V_O in low-density a-InGaZnO4 (5.53 g/cm³), mean over samples | r²SCAN + transition-state theory (remark: a learned potential made the glass; not checked against measurements) | activation energy of the defect's diffusivity (charge +2, 100 to 400 °C) 1.38 eV